Relaxed structures from a DFT study of interstitial Co in Ga3AlAs4 (P-43m)

They can include metastable forms and reference structures, such as a clean host or a free molecule. Learned potentials proposed many of the starting structures, and made any amorphous part.

A periodic cell (Al6As24CoGa18, charge -1), relaxed in r2SCAN with forces of up to 0.12 eV/Å left:
49
Lattice="-5.6712 -5.6712 5.6712 -5.6712 5.6712 5.6712 -5.6712 0 -11.3425" pbc="T T T"
As -7.103 1.429 -7.112
Ga -8.5 -2.817 -5.715
Al -5.661 0.011 -5.725
Ga -8.538 2.856 -5.739
Al -11.275 5.6 -5.633
As -9.934 -4.197 -4.286
As -7.062 -1.422 -4.301
As -4.239 1.389 -4.267
As -9.922 1.36 -4.242
Co -9.149 3.51 -3.56
Ga -8.482 -0.038 -2.85
Ga -11.391 2.861 -2.894
Ga -11.346 -2.808 -2.845
Ga -2.814 -0.006 -2.845
As -4.28 -1.413 -1.466
As -12.762 1.422 -1.464
As -9.917 -1.42 -1.415
As -7.09 1.417 -1.439
As -9.938 4.219 -1.408
Ga -8.507 -2.856 -0.012
Al -11.368 0.005 -0.033
Al -5.681 -0.008 -0.022
Ga -8.519 2.815 -0.009
As -12.69 -1.418 1.411
As -7.08 -1.438 1.407
As -1.479 -1.412 1.381
As -9.924 1.381 1.401
As -4.26 1.42 1.377
As -7.098 4.252 1.381
Ga -11.31 -2.853 2.823
Ga -5.675 -2.855 2.832
Ga -14.203 0.041 2.783
Ga -8.506 -0.024 2.824
Ga -2.86 0.015 2.812
Ga -11.35 2.807 2.794
Ga -5.683 2.843 2.778
As -4.269 -1.4 4.233
As -12.769 1.394 4.225
As -7.098 1.438 4.216
As -7.044 -4.305 4.273
As -9.899 -1.444 4.258
Al -11.345 -0.02 5.637
Al -5.673 0.047 5.638
Ga -8.545 2.85 5.62
Ga -8.467 -2.857 5.655
As -9.944 1.424 7.04
As -7.069 -1.399 7.052
Ga -8.506 0.012 8.446
As -9.931 -1.412 9.836

A periodic cell (Al6As24CoGa18, atomic moments summing to 1.1 μB), relaxed in r2SCAN with forces of up to 0.11 eV/Å left:
49
Lattice="-5.6712 -5.6712 5.6712 -5.6712 5.6712 5.6712 -5.6712 0 -11.3425" pbc="T T T"
As -9.899 -1.417 -7.081
As -7.09 1.404 -7.102
Al -11.335 -0.01 -5.675
Al -5.661 0.024 -5.672
Ga -8.516 2.801 -5.689
Ga -8.454 -2.771 -5.631
As -10.038 -4.229 -4.261
As -9.926 1.405 -4.25
As -7.051 -1.373 -4.225
Ga -2.841 -0.002 -2.851
Ga -11.357 -2.784 -2.782
Ga -8.494 0.02 -2.823
Ga -11.307 2.865 -2.844
As -12.767 1.407 -1.484
As -7.077 -4.235 -1.408
As -15.58 -1.407 -1.422
As -9.91 -1.39 -1.394
As -4.239 -1.412 -1.414
As -7.079 1.425 -1.399
As -9.909 4.265 -1.406
Ga -8.49 -2.818 0.016
Al -11.348 0.016 0.026
Al -5.658 -0.003 0.005
Ga -8.493 2.843 0.011
Co -13.752 0.534 0.528
As -9.916 -4.236 1.414
As -12.738 -1.499 1.414
As -7.067 -1.413 1.435
As -9.908 1.42 1.423
As -4.244 1.417 1.408
As -7.081 4.258 1.418
Ga -5.648 -2.839 2.849
Ga -8.484 0.01 2.837
Ga -2.829 -0.015 2.812
Ga -11.323 2.838 2.837
Ga -5.657 2.838 2.832
Ga -11.291 -2.839 2.892
Ga -14.153 0.012 2.861
As -7.09 -4.266 4.227
As -9.902 -1.393 4.271
As -7.071 1.417 4.253
Ga -8.49 -2.858 5.657
Al -11.35 0.009 5.673
Ga -8.507 2.818 5.661
Al -5.697 5.656 5.657
As -7.08 -1.437 7.065
As -9.935 1.416 7.075
As -7.094 4.229 7.074
Ga -8.506 -0.014 8.454

A periodic cell (Al6As24CoGa18, charge +2, atomic moments summing to 2.7 μB), relaxed in r2SCAN:
49
Lattice="-5.6712 -5.6712 5.6712 -5.6712 5.6712 5.6712 -5.6712 0 -11.3425" pbc="T T T"
As -7.096 1.395 -7.087
Ga -8.505 -2.77 -5.67
Al -5.67 0.005 -5.66
Ga -8.518 2.775 -5.665
As -9.943 -4.236 -4.241
As -7.061 -1.421 -4.247
As -9.93 1.387 -4.245
Ga -11.274 2.891 -2.889
Ga -11.418 -2.789 -2.784
Ga -8.481 -0.008 -2.841
Ga -2.839 -0.01 -2.826
Ga -5.571 2.765 -2.781
As -7.062 -4.236 -1.415
As -9.898 -1.433 -1.434
As -4.255 -1.415 -1.418
As -12.733 1.422 -1.437
As -7.087 1.419 -1.424
As -9.921 4.256 -1.397
Ga -8.487 -2.833 0.001
Co -14.177 0.01 0.021
Al -11.269 0.003 -0.008
Al -5.67 -0.005 -0.005
Al -0.074 -0.01 -0.014
Ga -8.489 2.832 0
As -9.896 -4.265 1.396
As -12.73 -1.432 1.427
As -7.084 -1.412 1.412
As -1.443 -1.424 1.434
As -9.903 1.424 1.42
As -4.246 1.414 1.407
As -7.092 4.272 1.413
Ga -5.688 -2.835 2.826
Ga -8.491 -0.002 2.824
Ga -2.861 -0.002 2.839
Ga -11.316 2.833 2.833
Ga -5.741 2.77 2.766
Ga -14.148 -0.005 2.904
As -7.103 -4.24 4.242
As -4.273 -1.421 4.242
As -4.282 4.248 4.245
As -9.913 -1.394 4.254
As -7.097 1.418 4.268
Ga -8.522 -2.84 5.657
Al -11.34 -0.003 5.669
Al -5.676 -0.001 5.659
Ga -8.519 2.84 5.664
As -7.097 -1.423 7.064
As -9.941 1.431 7.081
Ga -8.511 0.009 8.437

A periodic cell (Al6As24CoGa18, charge +2, atomic moments summing to 2.7 μB), relaxed in r2SCAN with forces of up to 0.10 eV/Å left:
49
Lattice="-5.6712 -5.6712 5.6712 -5.6712 5.6712 5.6712 -5.6712 0 -11.3425" pbc="T T T"
As -7.086 -1.418 -9.914
As -7.088 1.42 -7.091
Ga -8.573 -2.741 -5.747
Al -5.669 0.032 -5.668
Ga -8.53 2.841 -5.701
As -9.901 -4.257 -4.253
As -12.756 -1.41 -4.253
As -7.089 -1.413 -4.258
As -9.927 1.419 -4.262
Ga -11.353 -2.824 -2.838
Ga -5.594 -2.75 -2.778
Ga -8.513 0.024 -2.84
Ga -2.813 0.011 -2.838
Ga -11.34 2.837 -2.846
As -9.885 -1.445 -1.461
As -4.206 -1.382 -1.372
As -12.771 1.413 -1.389
As -7.085 1.417 -1.427
As -9.968 4.226 -1.374
Al -11.286 -0.077 -0.057
Ga -8.506 -2.828 0.002
Al -5.677 0.013 0.01
Ga -8.487 2.841 -0.009
As -9.915 -4.253 1.421
As -12.755 -1.421 1.412
As -7.09 -1.418 1.405
Co -12.767 1.425 1.417
As -9.949 1.413 1.412
As -4.252 1.42 1.413
As -7.091 4.258 1.412
Ga -5.694 -2.861 2.816
Ga -8.518 -0.04 2.847
Ga -2.827 0.013 2.823
Ga -5.681 2.82 2.815
Ga -11.312 -2.831 2.856
Ga -14.226 -0.095 2.894
As -4.308 -1.378 4.203
As -12.751 1.412 4.23
As -7.104 1.418 4.228
As -4.275 4.234 4.24
As -7.072 -4.257 4.272
As -9.91 -1.436 4.271
Ga -8.491 -2.848 5.684
Al -11.317 -0.026 5.668
Al -5.696 0.018 5.67
Ga -8.485 2.813 5.683
Al -5.661 5.64 5.661
As -9.922 1.416 7.09
Ga -8.535 -0.036 8.512

A periodic cell (Al6As24CoGa18, charge +3, atomic moments summing to 3.3 μB), relaxed in r2SCAN with forces of up to 0.16 eV/Å left:
49
Lattice="-5.6712 -5.6712 5.6712 -5.6712 5.6712 5.6712 -5.6712 0 -11.3425" pbc="T T T"
As -7.076 1.388 -7.098
Ga -8.505 -2.754 -5.677
Al -5.667 0.004 -5.656
Ga -8.507 2.765 -5.673
As -9.925 -4.261 -4.255
As -7.061 -1.422 -4.239
As -9.936 1.388 -4.244
Ga -11.276 2.899 -2.899
Ga -11.402 -2.773 -2.775
Ga -8.479 0.001 -2.841
Ga -2.846 -0.013 -2.825
Ga -5.573 2.777 -2.777
As -9.882 -1.427 -1.43
As -4.257 -1.41 -1.414
As -12.756 1.411 -1.417
As -7.09 1.43 -1.427
As -9.931 4.245 -1.39
Ga -8.484 -2.84 0.003
Co -14.177 0.008 0.008
Al -11.267 -0.001 -0.009
Al -5.672 0.004 -0.005
Al -0.074 -0.002 0.004
Ga -8.491 2.826 0.003
As -9.902 -4.257 1.397
As -12.753 -1.418 1.415
As -7.079 -1.413 1.408
As -1.456 -1.431 1.429
As -9.908 1.424 1.427
As -4.246 1.425 1.418
As -7.099 4.277 1.414
Ga -5.689 -2.838 2.823
Ga -8.488 -0.013 2.818
Ga -2.859 0.001 2.835
Ga -11.317 2.83 2.84
Ga -5.755 2.775 2.77
Ga -14.159 -0.005 2.916
As -7.097 -4.247 4.238
As -4.279 -1.418 4.236
As -9.906 -1.392 4.255
As -12.728 1.429 4.259
As -7.102 1.417 4.268
Ga -8.516 -2.846 5.66
Al -11.339 -0.014 5.669
Al -5.673 0.004 5.655
Ga -8.524 2.831 5.659
As -7.08 -1.427 7.058
As -9.95 1.431 7.078
Ga -8.516 0.002 8.42
As -9.926 -1.412 9.926

A periodic cell (Al6As24CoGa18, atomic moments summing to 1.2 μB), relaxed in r2SCAN with forces of up to 0.16 eV/Å left:
49
Lattice="-5.6712 -5.6712 5.6712 -5.6712 5.6712 5.6712 -5.6712 0 -11.3425" pbc="T T T"
Ga -8.495 -0.015 -8.51
As -7.091 1.414 -7.083
Ga -8.504 -2.839 -5.674
Al -5.672 0.001 -5.668
Ga -8.505 2.844 -5.675
As -7.082 -1.424 -4.256
As -9.92 1.417 -4.261
As -9.938 -4.229 -4.22
Ga -11.321 2.867 -2.875
Ga -11.365 -2.801 -2.794
Ga -8.514 -0.013 -2.842
Ga -2.818 -0.004 -2.827
Ga -5.635 2.781 -2.803
As -12.747 1.436 -1.453
As -9.94 -1.392 -1.393
As -4.246 -1.415 -1.415
As -7.101 1.397 -1.41
As -9.926 4.259 -1.416
Ga -8.507 -2.83 -0.012
Al -16.95 0.01 -0.01
Co -14.177 0.012 0.015
Al -11.401 0.009 0.01
Al -5.668 -0.007 -0.002
Ga -8.511 2.833 -0.003
As -9.903 -4.268 1.409
As -7.09 -1.416 1.411
As -9.939 1.415 1.404
As -4.235 1.4 1.405
As -7.088 4.257 1.406
As -12.737 -1.446 1.455
Ga -5.681 -2.831 2.835
Ga -14.164 -0.001 2.844
Ga -8.517 -0.001 2.819
Ga -11.327 2.841 2.831
Ga -5.699 2.785 2.8
As -12.748 1.427 4.246
As -4.266 4.232 4.213
As -7.066 -4.26 4.262
As -9.918 -1.412 4.257
As -4.254 -1.423 4.251
As -7.101 1.402 4.258
Ga -8.496 -2.839 5.665
Al -11.34 0.002 5.668
Al -5.664 0 5.665
Ga -8.501 2.839 5.674
As -7.082 -1.414 7.082
As -9.934 1.429 7.088
As -7.068 4.274 7.06
Ga -8.516 -0.002 8.489

A periodic cell (Al12As48CoGa36, charge +1, atomic moments summing to 1.9 μB), relaxed in r2SCAN:
97
Lattice="5.6712 11.3425 5.6712 5.6712 5.6712 -11.3425 -5.6712 11.3425 -5.6712" pbc="T T T"
Ga 2.834 11.342 -14.177
Ga 2.781 16.96 -14.127
As 4.249 24.102 -12.761
As 1.386 15.565 -12.73
Al -0.003 11.342 -11.341
Al 5.665 11.355 -11.333
Ga 2.847 14.169 -11.329
Al -0.005 17.025 -11.331
Ga 2.826 19.864 -11.341
Al 5.658 22.698 -11.331
As 4.259 9.922 -9.931
As 1.413 12.758 -9.923
As 7.091 12.757 -9.92
As -1.414 15.595 -9.926
As 4.258 15.602 -9.926
As 1.42 18.435 -9.926
As 7.086 18.427 -9.922
As 4.254 21.267 -9.923
Ga 5.671 8.52 -8.493
Ga 8.496 11.338 -8.493
Ga 2.851 11.35 -8.519
Ga 0.01 14.187 -8.503
Ga 5.674 14.181 -8.504
Ga 2.843 17.021 -8.51
Ga 5.675 19.851 -8.504
Ga 2.832 22.683 -8.506
Ga 5.653 25.505 -8.515
As 4.257 7.085 -7.09
As 1.452 9.892 -7.127
As 7.079 9.933 -7.078
As -1.412 12.751 -7.073
As 4.252 12.763 -7.086
As 1.422 15.601 -7.093
As 7.087 15.595 -7.087
As 4.257 18.432 -7.09
As 9.922 18.427 -7.089
As 1.415 21.266 -7.089
As 7.088 21.272 -7.085
As 4.248 24.097 -7.084
Al 0 5.672 -5.672
Ga 2.847 8.5 -5.666
Al 0.055 11.285 -5.728
Al 5.665 11.353 -5.662
Ga -2.894 14.233 -5.729
Ga 2.83 14.185 -5.679
Ga 8.504 14.178 -5.669
Al 0.011 17.01 -5.683
Al 5.672 17.012 -5.677
Ga 2.835 19.848 -5.676
Ga 8.505 19.846 -5.672
As 1.413 7.093 -4.256
As -1.41 9.941 -4.263
As 4.253 9.929 -4.253
As -4.255 12.762 -4.255
Co -1.413 12.764 -4.259
As 1.399 12.751 -4.259
As 7.086 12.761 -4.251
As -1.417 15.594 -4.257
As 4.256 15.595 -4.261
As 9.927 15.599 -4.257
As 1.414 18.428 -4.26
As 7.09 18.422 -4.258
As 4.25 21.27 -4.255
Ga 5.664 19.836 -2.853
Ga 2.847 5.685 -2.849
Ga 0.012 8.513 -2.823
Ga 5.672 8.509 -2.834
Ga 2.833 11.33 -2.823
Ga 0.055 14.235 -2.778
Ga 5.668 14.179 -2.835
Ga 2.849 17.025 -2.848
Ga 8.506 17.01 -2.835
Ga -0.005 19.84 -2.843
Ga 2.822 22.672 -2.834
As 1.384 4.287 -1.453
As -1.416 7.091 -1.42
As 4.257 7.086 -1.414
As 1.422 9.921 -1.407
As -1.418 12.759 -1.418
As 4.255 12.755 -1.418
As 1.448 15.63 -1.383
As 7.086 15.597 -1.415
As 4.255 18.435 -1.414
As 1.406 21.263 -1.421
Ga 2.842 8.5 0.008
Al 0.011 11.334 0.001
Al 5.671 11.335 -0.002
Ga 2.847 14.164 0.014
Ga 8.505 14.177 0
Ga 2.823 19.855 -0.012
As 4.256 9.922 1.416
As 7.088 12.755 1.414
As 4.254 15.601 1.416
As 1.42 18.434 1.417
Ga 2.834 11.333 2.835
Ga 5.658 14.163 2.82
Al 5.668 11.334 5.661

A periodic cell (Al12As48CoGa36, charge -1), relaxed in r2SCAN:
97
Lattice="5.6712 11.3425 5.6712 5.6712 5.6712 -11.3425 -5.6712 11.3425 -5.6712" pbc="T T T"
As 1.278 18.451 -15.58
Ga 0.007 14.183 -14.183
As 4.255 12.751 -12.751
As 1.434 15.614 -12.788
As 4.258 18.44 -12.73
As 4.253 24.11 -12.746
Ga 2.814 14.172 -11.357
Al 0.002 17.008 -11.362
Ga 2.852 8.5 -11.337
Al 0.004 11.343 -11.339
Al 5.664 17.025 -11.327
Ga 2.844 19.848 -11.32
Al 5.666 22.674 -11.344
As 4.248 9.935 -9.914
As 1.397 12.773 -9.916
As 7.081 12.757 -9.929
As -1.416 15.603 -9.928
As 4.245 15.585 -9.936
As 1.407 18.424 -9.928
As 7.088 18.433 -9.922
As 4.255 21.273 -9.91
As 7.076 24.083 -9.927
Ga 2.848 5.674 -8.507
Ga 0.001 8.508 -8.504
Ga 5.664 8.551 -8.455
Ga 2.8 11.333 -8.507
Ga -0.007 14.198 -8.477
Ga 5.659 14.17 -8.509
Ga 2.832 17.001 -8.516
Ga 5.677 19.851 -8.498
Ga 2.839 22.691 -8.496
As -1.421 12.708 -7.155
As 4.243 7.098 -7.074
As 1.38 9.944 -7.069
As 7.107 9.949 -7.061
As 4.241 12.749 -7.095
As 1.418 15.605 -7.067
As 7.081 15.591 -7.092
As 4.254 18.417 -7.1
As 1.41 21.265 -7.093
As 7.097 21.267 -7.078
As 4.261 24.108 -7.082
Ga 2.835 2.837 -5.668
Al 0.001 5.674 -5.668
Ga 2.796 8.506 -5.675
Al 5.657 11.345 -5.664
Ga 2.842 14.17 -5.665
Ga 8.494 14.173 -5.661
Al -0.003 17.031 -5.661
Al 5.679 17.017 -5.673
Al 11.335 17.005 -5.676
Ga 2.835 19.836 -5.687
Al -0.045 11.368 -5.641
Ga -2.822 14.17 -5.623
Co -2.417 11.888 -5.133
As -1.416 9.857 -4.301
As 4.239 9.919 -4.262
As 1.422 12.76 -4.257
As 4.264 15.595 -4.265
As 9.918 15.587 -4.261
As 1.422 18.433 -4.255
As 7.094 18.431 -4.253
As 4.26 21.244 -4.285
As 1.395 7.096 -4.235
As 7.076 12.753 -4.246
As -1.412 15.631 -4.245
Ga -0.02 14.163 -2.852
Ga 2.836 22.663 -2.881
Ga 0.007 2.826 -2.827
Ga -2.834 5.668 -2.835
Ga 2.816 5.657 -2.836
Ga -0.006 8.532 -2.804
Ga 5.659 8.504 -2.843
Ga -2.82 11.386 -2.845
Ga 2.839 11.356 -2.843
Ga 5.671 14.183 -2.83
Ga 2.833 16.992 -2.846
Ga 0.01 19.856 -2.823
As 1.434 4.223 -1.399
As 4.244 7.084 -1.423
As 1.42 9.952 -1.405
As 4.251 12.764 -1.414
As 1.406 15.587 -1.422
As 7.091 15.603 -1.415
As 4.256 18.4 -1.442
As 1.436 21.274 -1.411
Al 0.005 5.649 -0.002
Ga 2.833 8.508 -0.002
Al 5.661 11.34 -0.008
Ga 2.835 14.185 0.004
Ga 2.836 19.803 -0.017
As 4.254 9.921 1.415
As 7.075 12.753 1.399
As 4.262 15.596 1.421
Ga 2.845 5.692 2.841
Ga 2.831 11.34 2.829
As 4.25 12.745 4.244

A periodic cell (Al12As48CoGa36, atomic moments summing to 1.1 μB), relaxed in r2SCAN with forces of up to 0.14 eV/Å left:
97
Lattice="5.6712 11.3425 5.6712 5.6712 5.6712 -11.3425 -5.6712 11.3425 -5.6712" pbc="T T T"
As 1.418 18.433 -15.594
As 1.411 15.595 -12.77
Al 5.657 11.338 -11.351
Ga 2.818 14.158 -11.369
Al -0.01 17.003 -11.354
Ga 2.837 19.843 -11.347
As 4.27 15.609 -10.021
As 4.254 9.903 -9.946
As 1.407 12.752 -9.925
As -1.435 15.598 -9.942
As 1.404 18.425 -9.941
As 7.105 18.446 -9.904
As 4.252 21.268 -9.933
Ga 5.672 8.508 -8.504
Ga 2.824 11.296 -8.529
Ga 8.497 11.337 -8.509
Ga -0.045 14.164 -8.526
Ga 5.714 14.181 -8.509
Ga 2.827 17.056 -8.516
Ga 5.669 19.864 -8.501
Ga 2.838 22.68 -8.506
Ga 5.669 25.517 -8.511
Co 3.378 14.753 -7.953
As 4.251 7.089 -7.092
As 1.403 9.91 -7.09
As 7.083 9.929 -7.08
As -1.439 12.748 -7.089
As 4.242 12.68 -7.091
As 1.321 15.593 -7.082
As 7.107 15.596 -7.083
As 4.25 18.452 -7.087
As 1.407 21.268 -7.094
As 7.092 21.269 -7.086
As 4.251 24.101 -7.09
Al 0.003 5.675 -5.666
Ga -2.834 8.512 -5.662
Ga 2.834 8.504 -5.672
Al -5.667 11.345 -5.668
Al -0.004 11.343 -5.684
Ga -2.835 14.181 -5.668
Ga 8.526 14.184 -5.668
Al 5.647 16.994 -5.692
Ga 8.501 19.827 -5.678
Ga 2.836 19.864 -5.672
Al 5.665 22.679 -5.676
Al 5.699 11.355 -5.644
Ga 2.861 14.211 -5.604
Al 0.004 17.048 -5.639
As -1.411 9.932 -4.253
As 4.259 9.93 -4.266
As 1.418 12.762 -4.272
As -1.415 15.606 -4.259
As 7.069 18.413 -4.271
As 4.251 21.272 -4.251
As 1.418 7.089 -4.249
As 7.102 12.781 -4.241
As 4.271 15.616 -4.206
As 9.931 15.604 -4.25
As 1.435 18.443 -4.237
Ga 2.834 11.342 -2.853
Ga 0 14.176 -2.85
Ga 0.006 2.839 -2.835
Ga 2.84 5.673 -2.831
Ga 0.003 8.512 -2.833
Ga 5.664 8.501 -2.841
Ga -2.832 11.344 -2.836
Ga 5.676 14.182 -2.812
Ga 2.838 17.019 -2.805
Ga 8.5 17.018 -2.842
Ga -0.004 19.849 -2.829
Ga 5.665 19.838 -2.845
Ga 2.819 22.678 -2.835
As 1.419 4.258 -1.414
As -1.421 7.081 -1.433
As 4.254 7.091 -1.41
As 1.418 9.938 -1.419
As -1.41 12.761 -1.421
As 4.249 12.751 -1.422
As 1.409 15.589 -1.416
As 7.091 15.605 -1.412
As -1.422 18.424 -1.421
As 4.256 18.439 -1.403
As 1.412 21.264 -1.41
Ga 2.826 8.509 -0.003
Al 5.665 11.339 -0.004
Al 0.04 11.385 -0.002
Ga 2.843 14.179 -0.004
Ga 8.497 14.175 -0.007
Al -0.004 17.01 -0.006
As 1.408 7.079 1.407
As 4.256 9.919 1.411
As 7.081 12.756 1.412
As 4.259 15.595 1.413
As 1.412 18.427 1.412
Ga 2.853 11.336 2.838
Ga 2.833 17.007 2.825
As 4.263 12.758 4.251

A periodic cell (Al12As48CoGa36, charge -1), relaxed in r2SCAN:
97
Lattice="5.6712 11.3425 5.6712 5.6712 5.6712 -11.3425 -5.6712 11.3425 -5.6712" pbc="T T T"
As 1.405 18.43 -15.599
Ga 2.846 22.695 -14.166
As 1.417 15.596 -12.76
As 4.252 18.43 -12.758
As 4.272 12.767 -12.733
As 4.265 24.119 -12.745
Ga 2.812 8.531 -11.29
Al 0.039 11.292 -11.3
Ga 2.842 14.19 -11.324
Al 0.008 17.009 -11.335
Ga 2.827 19.851 -11.344
Al 5.677 22.688 -11.33
As 4.276 9.943 -9.92
As 1.42 12.78 -9.924
As -1.418 15.599 -9.925
As 4.263 15.609 -9.919
As 1.418 18.426 -9.925
As 4.229 21.281 -9.945
Ga 5.659 19.852 -8.55
Ga 2.883 5.658 -8.457
Ga 0.052 8.529 -8.532
Ga 5.68 8.523 -8.506
Ga -2.809 11.338 -8.471
Ga 2.829 11.339 -8.512
Ga 0.014 14.188 -8.503
Ga 5.679 14.172 -8.506
Ga 2.858 17.031 -8.482
Ga 8.504 17.029 -8.494
Ga 2.85 22.698 -8.489
Ga 5.676 25.49 -8.5
As 7.047 21.272 -7.164
As 4.275 7.11 -7.067
As 1.421 9.942 -7.067
As 7.092 9.937 -7.086
As -1.392 12.766 -7.071
As 4.255 12.761 -7.087
As 1.418 15.609 -7.082
As 7.083 15.598 -7.098
As 4.276 18.466 -7.066
As 9.892 18.463 -7.063
As 1.396 21.278 -7.111
As 4.287 24.08 -7.056
Ga 2.834 8.522 -5.663
Al 5.674 11.347 -5.667
Ga -2.839 14.17 -5.668
Ga 2.832 14.174 -5.667
Ga 8.506 14.191 -5.66
Al -0.009 17.003 -5.663
Al 5.678 17.01 -5.666
Al 11.318 17.021 -5.673
Ga 2.791 19.849 -5.679
Ga 2.845 25.494 -5.668
Al 0.011 11.336 -5.649
Co 6.158 20.261 -5.185
As 1.414 7.086 -4.267
As -1.425 9.921 -4.259
As 7.091 12.763 -4.251
As 4.243 15.597 -4.262
As 1.394 18.42 -4.253
As 4.176 21.274 -4.294
As 4.256 9.936 -4.249
As 1.414 12.766 -4.242
As -1.428 15.596 -4.249
As 9.941 15.592 -4.242
As 7.112 18.313 -4.234
Ga -2.8 5.665 -2.802
Ga 2.833 5.669 -2.837
Ga 0.002 8.499 -2.84
Ga 5.668 8.506 -2.843
Ga -2.84 11.339 -2.839
Ga 2.847 11.354 -2.824
Ga 0.003 14.184 -2.824
Ga 5.679 14.19 -2.838
Ga 2.848 17.026 -2.837
Ga 0.004 19.858 -2.833
As 4.28 18.463 -1.454
As 1.414 4.25 -1.424
As 4.256 7.087 -1.416
As 1.421 9.925 -1.429
As 4.267 12.777 -1.405
As 1.421 15.614 -1.416
As 7.099 15.591 -1.403
As 1.413 21.277 -1.406
Al 0.021 5.665 0.012
Ga 2.845 8.514 0.004
Al 0.006 11.332 -0.008
Al 5.682 11.345 0.006
Ga 2.837 14.188 0.007
Al 5.667 17.021 -0.024
Ga 2.838 19.826 -0.014
As 1.43 7.093 1.414
As 4.254 9.943 1.421
As 7.105 12.745 1.432
As 1.415 12.75 1.394
As 4.266 15.606 1.417
As 1.437 18.413 1.434
Ga 5.661 14.155 2.84

A periodic cell (Al12As48CoGa36, charge -1), relaxed in r2SCAN with forces of up to 0.14 eV/Å left:
97
Lattice="5.6712 11.3425 5.6712 5.6712 5.6712 -11.3425 -5.6712 11.3425 -5.6712" pbc="T T T"
Al 0.007 17.001 -17.002
Ga 0.011 14.171 -14.166
Ga 2.837 17.011 -14.171
As 4.258 18.429 -12.753
As 1.424 15.593 -12.749
Ga 2.823 19.849 -11.363
Al 5.678 11.335 -11.334
Ga -2.828 14.175 -11.332
Ga 2.849 14.171 -11.324
Al 0.003 17.019 -11.348
Al 5.658 17.005 -11.323
As 1.418 18.435 -9.961
As 4.245 9.925 -9.927
As 1.41 12.752 -9.931
As 7.084 12.758 -9.918
As -1.421 15.618 -9.925
As 4.239 15.602 -9.891
As 4.23 21.288 -9.943
Ga 2.843 5.67 -8.492
Ga 5.673 8.504 -8.506
Ga -2.815 11.334 -8.496
Ga 2.837 11.344 -8.498
Ga 0.01 14.207 -8.517
Ga 5.676 14.175 -8.488
Ga 2.835 17.046 -8.508
Ga 8.503 17.01 -8.502
Ga 0.036 19.815 -8.474
Ga 5.665 19.88 -8.548
Ga 2.826 22.704 -8.506
As 4.257 7.092 -7.085
As 1.414 9.922 -7.091
As 7.085 9.935 -7.1
As 4.274 12.74 -7.076
As -1.398 12.769 -7.088
As 7.11 15.583 -7.075
As 4.39 18.446 -7.085
As 1.413 21.308 -7.092
As 7.092 21.268 -7.099
As 4.264 24.097 -7.078
As 1.414 15.531 -7.025
Co 2.354 17.598 -6.276
Al 0.014 5.663 -5.657
Ga 2.844 8.512 -5.662
Al 0.006 11.341 -5.667
Al 5.677 11.319 -5.658
Ga -2.809 14.179 -5.653
Ga 8.53 14.161 -5.674
Al 0.03 17.026 -5.688
Al 5.687 16.994 -5.658
Ga 2.826 19.847 -5.709
Ga 8.502 19.837 -5.67
Al 5.668 22.657 -5.664
Ga 2.84 14.133 -5.646
As 1.416 7.096 -4.254
As -1.422 9.928 -4.258
As -4.253 12.76 -4.255
As 7.091 12.763 -4.268
As -1.394 15.612 -4.26
As 4.243 15.598 -4.251
As 4.232 21.243 -4.264
As 4.266 9.912 -4.229
As 1.417 12.732 -4.226
As 9.929 15.591 -4.243
As 1.42 18.379 -4.192
As 7.096 18.417 -4.243
Ga 0.005 19.861 -2.871
Ga 0.011 2.829 -2.822
Ga -2.823 5.671 -2.827
Ga 2.832 5.684 -2.824
Ga 0.003 8.511 -2.831
Ga 2.842 11.324 -2.814
Ga 0.004 14.176 -2.831
Ga 5.671 14.177 -2.843
Ga -2.821 17.007 -2.839
Ga 2.842 16.993 -2.792
Ga 5.667 19.84 -2.841
As 1.427 4.252 -1.407
As -1.404 7.089 -1.412
As 4.242 7.087 -1.403
As 1.406 9.929 -1.403
As 4.262 12.762 -1.412
As 1.421 15.572 -1.387
As 7.093 15.59 -1.411
As -1.393 18.433 -1.43
As 4.276 18.423 -1.396
As 1.418 21.268 -1.419
Ga 2.821 8.496 -0.004
Al 5.673 11.353 -0.001
Ga 2.844 14.158 0.013
Al 0.002 17.008 -0.004
Ga 2.838 19.84 0.001
As 4.243 9.935 1.401
As 1.415 12.757 1.415
As 7.095 12.755 1.426
As 4.263 15.592 1.424
As 1.418 18.425 1.417
As 4.262 12.75 4.262
